Computed values

At the DFT-r2SCAN level, Al5AsInSb5 (P3m1) shows a mean electron effective mass of 0.11 electron masses. According to SOGGA11, AgCuZnSiS4 (I-4) has a mean electron effective mass of 0.21 electron masses. According to AM05, Ag2F6Ti (P-31m) has a mean electron effective mass of 0.68 electron masses. According to r²SCAN+rVV10, Hf2S2Se4Te (C2) (remark: doubtful) has a mean electron effective mass of 1.08 electron masses. At the MN15-L level, H6IrNaPb (P3m1) shows a mean electron effective mass of 0.72 electron masses. According to DFT-PBEsol, Br2ClSrTl (P2_1/m) has a mean electron effective mass of 0.72 electron masses. According to DFT-r2SCAN, CaMgSe2 (Cmcm) has a mean electron effective mass of 0.31 electron masses. At the DFT-PBEsol level, Na2CdTe2 (P3m1) shows a mean electron effective mass of 0.08 electron masses.